Computed values

Q: What does DFT-PBEsol give for Sc2CoAg [P4/mmm]?
A: The formation enthalpy is -0.3 eV atom⁻¹.

Q: What does DFT-PBEsol give for As2Ga2AlSb5 [R3m]?
A: The formation enthalpy is 0.1 eV atom⁻¹.

Q: What does SevenNet-l3i5 (machine-learned potential) give for HfSi [Cmcm]?
A: The formation enthalpy is -0.8 eV atom⁻¹.
When HfSi (Pnma) is measured, the formation enthalpy is -142 kJ/mol (298 K).

Q: What does DFT-PBEsol give for Ti5AlC2 [P-6m2]?
A: The formation enthalpy is -0.6 eV atom⁻¹.